DFT results

When one palladium atom on an unsupported 1T-HfSe₂ monolayer with two selenium vacancies, one on each side, at the closest possible distance (where it lands, in a periodic sheet of 46 atoms) is calculated with HSE06+rVV10 on r2SCAN+rVV10 geometries, the HOMO level, with the atom-side vacuum level as zero is -4.91 eV and the bottom empty electronic level, measured from the vacuum level on the side where the atom sits is -4.62 eV.

When gaseous SnH2(CF3) (name: dihydrido(trifluoromethyl)tin) is calculated with r2SCAN-D4//ωB97X-D3(BJ) (remark: not checked against measurements), the ionisation energy (vertical) is 8.95 eV, the adiabatic ionization energy (AIE) is 8.08 eV, the EA (vertical) is 1.82 eV, the electron affinity (adiabatic) is 2.55 eV and the anion vertical electron detachment energy (VEDE) is 3.01 eV.

We ran r2SCAN meta-GGA on B and Lu co-doped wurtzite AlN (4.17% and 4.17% of cation sites, respectively) (stress-free, one quasi-random Al44B2Lu2N48 cell) and found that its ε_⊥(0) relative to c at fixed strain is 8.35 and its c-axis static dielectric constant, strain-clamped is 9.61.

We ran r2SCAN meta-GGA on amorphous silicon oxycarbide with 9% C and without H, containing one interstitial Ca atom (charge +2, mean over cells' lowest sites) (remark: this method missed its lab check; the glass is a bond-switching model) and found that its nearest-neighbor distance of Ca is 2.36 Å.

When MoBr₃ on N/Mo(110) at an N precoverage of 8.0 atoms/nm² (1.12 nm² cell) is calculated with rev-vdW-DF2 (remark: this method missed its lab check on clean surfaces; an adsorbed state may be short-lived), the E_ad (negative = bound) is -4.25 eV.

When the (V_Ga + Si_Ga) complex in wurtzite gallium mononitride (charge -1, spin 1/2, about C1 symmetry, nucleus: N with 4 Ga at 1.95 to 1.96 Å, 2.97 Å from the atom with the most spin) is calculated with r2SCAN on HSE06 geometries, the e²Qq/h (¹⁴N) is 0.07 MHz and the atomic spin population (Voronoi partitioning) is 0.038 electrons.

We ran BEEF-vdW on rescaled rev-vdW-DF2 geometries on I_Al in IrAl(110) (Al/Ir-terminated, site depth 4.4 Å) (remark: the same calculation in rev-vdW-DF2 missed its lab check on pure metals) and found that its formation energy of substitutional I on the Al site relative to HI(g) − 1/2 H₂(g) and Al(s) is 7.37 eV.

We ran ωB97M-V with measured sublimation enthalpies on the reaction Ru(C6H6)(chd)(g) → Ru(s) + 5/3 C6H6(g) + C2H4(g) (chd: 1,3-cyclohexadiene) (remark: this method missed its lab check) and found that its enthalpy of reaction at 298 K is -1.20 eV.

When a Re_Hf center in monoclinic hafnium(IV) oxide (net spin 0 μB at charge -3 and 1 μB at charge -4, in a metastable form at charge -3) is calculated with HSE06 hybrid DFT (remark: one charge is never the lowest (negative U); a lower electronic state was found; such energies were too low in their lab check), the E_em for electron capture at q = -3 (vertical, if radiative) is 0.39 eV and the vertical optical ionization energy, electron to the conduction band, initial charge state -4 is 2.40 eV.

When Sc₃MgRu₂ (#123) (r2SCAN structure) is calculated with r2SCAN+SOC + Boltzmann transport with a constant mean free path (remark: not checked against measurements), the [ρ(B) − ρ(0)]/ρ(0) (orbital, B ⊥ J, mean of three axes, Bλ = 100 T nm) is 1.4 %, the [ρ(B) − ρ(0)]/ρ(0) (orbital, B ⊥ J, mean of three axes, Bλ = 1000 T nm) is 30 %, the longitudinal Lorentz-force magnetoresistance Δρ/ρ_0 (three-axis mean, B × mean free path = 100 T nm) is 0.23 % and the longitudinal Lorentz-force magnetoresistance Δρ/ρ_0 (three-axis mean, B × mean free path = 1000 T nm) is 4.9 %.

When the reaction O-[C3H9Si]* + Ru(EtCp)2 → O-Ru(EtCp)* + [C3H9Si]EtCp (Ru(EtCp)2 = bis(ethylcyclopentadienyl)ruthenium) at a full inhibitor layer of (diethylamino)trimethylsilane (bound by SiMe3(NEt2) + H* → SiC3H9* + C4H11N; 2.8 per nm²), less one molecule per cell, on a-SiO₂ slab with 4.1 surface OH per nm² (1.45 nm² cell) is calculated with rev-vdW-DF2//r2SCAN+rVV10 (remark: not checked against measurements; one patch of a glass that a learned potential made; the slab has a lower form), the ΔE, separated reactants → adsorbed products is 2.79 eV and the ΔE, separated reactants → separated products is 3.50 eV.

When an O atom (bonded to 3 Ga; 3.96 Å from the defect) at interstitial H (charge -1; as H on metal; nearest metals Ga at 1.5 Å, Ga at 3.2 Å and In at 4.0 Å) in amorphous InGaZnO4 of low density (4.75 g/cm³) is calculated with HSE06 on r2SCAN geometries (remark: such values missed their lab check; a learned potential made the glass; usually not the lowest form at this charge), the ¹⁷O quadrupole coupling constant (C_Q) is 5.27 MHz.

When a Nb_In center in zinc-blende indium monophosphide (charge +2, no free-carrier scattering, 1e20 defects/cm³, 300 K, relaxation-time approximation) is calculated with HSE06 (partly with r2SCAN force constants) + T-matrix and Boltzmann transport (remark: the same calculation in r2SCAN missed its lab check on dopants that give free carriers; the defect's scattering is probably a little low; from a small supercell, whose images affect the defect strongly), the upper cutoff frequency for 50% of the cumulative phonon thermal conductivity is 1.1 THz and the MFP below which phonons contribute 50% of the lattice thermal conductivity is 470 nm.

When a Hᵢ center in baddeleyite (zirconium(IV) oxide) (charge 0, spin 1/2, about C1 symmetry, nucleus: Zr with 7 O at 2.05 to 2.30 Å, 5.71 Å from the atom with the most spin) is calculated with r2SCAN on HSE06 geometries (remark: hardly checked against measurements for such a metal; this charge is never the stable one; much of the isotropic part may be the PAW potential's error; the isotropic part is numerically unsure by about 3 MHz; the orbital term is left out, and may be large; the isotropic part lacks core polarization; in a test radical the isotropic part was over 25% off the all-electron value), the ⁹¹Zr isotropic hyperfine coupling constant is -5.01 MHz.

When B at the Ir/α-Al₂O₃ coincidence phase boundary, (111) plane of Ir against the Al-terminated (0001) plane of α-Al₂O₃ (one solute atom per 0.77 nm², matched at 3:1 surface cells, rotated by 30°, Al2O3 strained by -1.1% and -1.1%) is calculated with r2SCAN meta-GGA (remark: not checked against measurements; an idealized interface, with no sites tried inside the Al2O3; the cell's two interfaces act on each other across the thin layer), the free-surface segregation energy from an interstitial site in bulk Ir (negative if bound), solute on the Ir fracture surface is -1.39 eV.

When the NbOI₂-type NbOCl₂ monolayer (at +2% strain along the metal-oxygen chain axis with the other axis held, relaxed from a polar start) is calculated with r2SCAN+rVV10 (remark: not checked against measurements), the valence band maximum relative to the vacuum above (at 0.75 of the way from X to S) is -6.265 eV and the conduction band edge at Y with respect to the vacuum level above the slab is -4.989 eV.

When the elementary step CH₃OH* → CH₂OH* + H* at the Al/Co-terminated (110) surface of CoAl is calculated with RPBE//rev-vdW-DF2, the energy barrier for the surface reaction from the adsorbed initial state is 0.87 eV and the apparent activation barrier, referenced to the gas-phase reactant is 0.75 eV.

We ran RPBE on the Σ37 (610)[001] symmetric tilt grain boundary in fcc Cu (remark: the same calculation in r2SCAN missed its lab check) and found that its specific grain boundary energy is 0.728 J/m2.

When an O atom (of a hydroxyl; neighbours Zn at 1.96 Å (which has 3 O), Ga at 1.96 Å (5 O), Zn at 2.24 Å (5 O); H at 1.004 Å; 1.0 Å from the defect) at interstitial H (charge -1; as a hydroxyl; nearest metals Ga at 2.4 Å, Zn at 2.4 Å, Zn at 2.6 Å, Zn at 2.7 Å and Zn at 2.9 Å) in amorphous In-Ga-Zn-O (In:Ga:Zn = 2:1:2) is calculated with HSE06 on r2SCAN geometries (remark: such values missed their lab check; a learned potential made the glass; metals trap two of the electrons, and in HSE06 such forms are almost never as stable as charge +1; includes a lasting rearrangement of the glass; the sign means little, as η is near 1), the ¹⁷O quadrupole coupling constant (C_Q) is -4.41 MHz and the EFG asymmetry parameter η is 1.

When the gas-phase dissociation InMe2(StBu)⁻ → InMe(StBu)⁻ + CH3 is calculated with ωB97M-V//ωB97X-D3(BJ) (remark: not checked against measurements), the reaction energy for dissociation at 0 K is 1.39 eV.

When the aqueous cleavage of the In-N bond of In(OH)F(H2O)-NHIn(OH)2(H2O) (a cluster model of InN) by acid hydrolysis with H3O⁺ (3 further explicit waters, etchant at 1 mol/L, hydrolysis) is calculated with PBE0-D3(BJ)/SMD//B3LYP-D4 (remark: this method missed its lab check; includes the metal's uptake of water; the metal may hold too few waters; forms with a further bridge, which can be much lower, were left out), the Gibbs free energy of the reactant complex relative to the separated reactants at 25 °C is -58.2 kJ/mol, the Gibbs energy of the transition state relative to the separated reactants (In-N breaks and 2 H transfers, 25 °C) is 10.4 kJ/mol and the Gibbs free energy of the product complex relative to the separated reactants at 25 °C is -56.8 kJ/mol.

We ran ωB97M(2)//PBE0-D3(BJ) on the gas-phase reaction SbH2(OMe) → SbH3 + HCHO (remark: not checked against measurements) and found that its enthalpy of reaction at 298 K is 87.0 kJ/mol.

We ran rev-vdW-DF2 on a 3-atom Ru cluster on bare wurtzite ZnO(10-10) (lowest form found, unreacted with the surface) (remark: the same calculation in r2SCAN+rVV10 missed its lab check; rests on an intact structure that is metastable against reacting with the surface; the flat form isn't level) and found that its island binding energy per atom with respect to well-separated adatoms (> 0 if bound) is 1.77 eV and its detachment energy of one atom to an isolated adatom is 2.36 eV.

When an O atom (bonded to 3 In and 1 Zn at 2.08 to 2.25 Å) in a-In-Zn-O (cation ratio In:Zn = 2:1) (defect-free, quenched sample 2) is calculated with r2SCAN meta-GGA (remark: such values missed their lab check; a learned potential made the glass), the ¹⁷O quadrupole coupling constant (C_Q) is -2.18 MHz and the EFG asymmetry parameter η is 0.83.